C22H24Te4 (P-1) by r2SCAN+rVV10 -> formation energy from the elements 0.02 eV/atom
lanthanum iridium palladium antimonide (LaIrPdSb2) (P4/nmm) by DFT-HSE06 (remark: doubtful: it includes the strain energy of another functional's geometry) -> formation energy from the elements -1.06 eV/atom
gold manganese fluoride (Au2MnF6) (C2/m) by vdW-DF-C09 (remark: doubtful: it includes the strain energy of another functional's geometry) -> formation energy from the elements -1.49 eV/atom
C14H14NiO16 (P-1) by DFT (LDA) (remark: doubtful: it includes the strain energy of another functional's geometry) -> formation energy from the elements -0.89 eV/atom
Ru2NiGeSi2 (P4/mmm) by DFT-HSE06 -> formation energy from the elements -0.50 eV/atom
lanthanum indium telluride (La2InTe) (R-3m) by DFT-r2SCAN -> formation energy from the elements -1.18 eV/atom
intermetallic LiCa5Hg5Sn (Imm2) by DFT-r2SCAN -> formation energy from the elements -0.57 eV/atom
ScAsO3 (R3m) by DFT-HSE06 -> formation energy from the elements -2.46 eV/atom
intermetallic Ta2WMo6 (C2/m) by GAM (remark: doubtful: it includes the strain energy of another functional's geometry) -> formation energy from the elements -0.09 eV/atom
intermetallic Co5Ni3 (Cmmm) by SevenNet-0 (machine-learned potential) -> formation energy from the elements 0.02 eV/atom
intermetallic InY2Pd3 (P4/mmm) by r2SCAN+SOC -> formation energy from the elements -0.80 eV/atom
zirconium tantalum gallium carbide (ZrTaGaC) (P-3m1) by DFT (LDA) (remark: doubtful: it includes the strain energy of another functional's geometry) -> formation energy from the elements -0.69 eV/atom